DFT results

Calculations on the (1 1 0) surface plane of Fr2TlRhF6 (No. 225) (6.5 Å thick) with HSE06 yield a CBM depth below vacuum of 1.83 eV.

With BLYP, we obtain for the (10-10) surface plane of Sr5Mg (No. 189) (12.1 Å thick) (remark: doubtful) a density of electronic states g(E) within roughly 0.2 eV on either side of the Fermi level of 0.577 states/eV per atom.

Calculations on the (0 1 0) surface plane of Sr3Cd2P4 (No. 12) (8.6 Å thick) with HSE06 yield a calculated VBM–CBM gap of 0.78 eV.

Calculations on beta-SrHN with r²SCAN yield an average volume per atom of 13.9 Å³ per atom.

Calculations on the (11-20) surface plane of MgCdSeTe (No. 160) (8.8 Å thick) with HSE06 yield a calculated smallest direct gap of 2.724 eV.

Calculations on a neutral Vac_Pt center (next to 4 Mn and 8 Pt) in MnCoPt6 (No. 123) (supercell size: 32 atoms, reference: pure elements) with PBEsol (remark: not the ground state) yield an energy of formation of 1.75 eV.

With PBEsol, we obtain for the (11-20) surface of Hg2Zn3Te5 (R3m) (8.8 Å film) a surface formation energy of 0.22 J/m^2.

Calculations on the (1 1 0) surface plane of IrNiCuAl (No. 216) (8.2 Å thick) with PET-OMat-S (machine-learned potential) yield a surface formation energy of 1.85 J/m^2.

With LDA, we obtain for In4GaAl3N8 (No. 156) a calculated widest DOS gap near the Fermi level EF of 0.586 eV and a calculated HOMO-LUMO energy gap ΔEHL of 0.586 eV.

With r²SCAN, we obtain for V substituting for Ru in RuAl2 (Fddd) (1 in 8) a calculated HOMO-LUMO energy gap ΔEHL of 0.000 eV.

With PBEsol, we obtain for Hf2Pt2GaBi (No. 122) an elastic Debye temperature θD of 250.9 K.

With r2SCAN+SOC, we obtain for the (1 0 1) surface plane of Ta5W4Zn (No. 123) (6.3 Å thick) (remark: doubtful: it includes the strain energy of another functional's geometry) a surface formation energy of 3.54 J/m^2.

Calculations on VCr7 (No. 139) with HSE06 (remark: doubtful: it includes the strain energy of another functional's geometry) yield a heat of formation of 0.86 eV per atom.

Calculations on CaWO4 (C2/c) with PBEsol+SOC yield a calculated widest DOS gap near the Fermi level EF of 4.064 eV and a calculated HOMO-LUMO energy gap ΔEHL of 4.064 eV.

Calculations on the (11-20) surface of HfTiNi2 (R-3m) (8.3 Å film) with PBEsol yield a surface formation energy of 2.08 J/m^2.

With r²SCAN, we obtain for the (010) surface of Ba3IrO6 (C2/m) (6.0 Å film) (remark: not the ground state) a net magnetic moment μ of 0.30 μ_B/atom.

With HSE06, we obtain for the (1 0 0) surface plane of Au5Zn2Ga2 (No. 12) (13.8 Å thick) a vacuum work function of 4.43 eV.

With PBEsol, we obtain for a Mn_Sc center (site 2 of 2) in Y3ScO6 (No. 148) (substituted fraction x = 1/4) (remark: doubtful: two programs disagree under PBEsol) a total spin magnetic moment of the cell of 1.998 μB and a largest atomic spin magnetic moment of 1.916 μB.

With SCAN+rVV10, we obtain for a Se_Te center in Mg3HgTe4 (No. 215) (substituted fraction x = 1/16) (remark: doubtful: it includes the strain energy of another functional's geometry) a substitutional energy of -0.65 eV.

With r²SCAN, we obtain for a neutral Vac_Al center (5-fold site) in La2AuZn4Al3 (No. 115) (calculated in a cell of 30 atoms) a density of electronic states g(E) within roughly 0.4 eV on either side of the Fermi level of 0.494 states/eV per atom.

With HISS, we obtain for a two-dimensional (2D) nanosheet of CoC4N2H4Cl2 (No. 65) (2L) a CBM depth below vacuum of 3.70 eV.

With r²SCAN, we obtain for Rh3Si (I4/mcm) an a of 5.176 Å and a lattice parameter c of 7.959 Å.

With HSE06, we obtain for a neutral Al vacancy (site 5 of 6) in Al8P7As (Amm2) (32-atom cell) (remark: doubtful: the cell, or its vacuum, may be too small for this result) a calculated widest DOS gap near the Fermi level EF of 1.305 eV.

Calculations on the (10-10) surface plane of YbZnPb (No. 186) (16.3 Å thick) with LDA (remark: doubtful: it includes the strain energy of another functional's geometry) yield a surface formation energy of 1.28 J/m^2.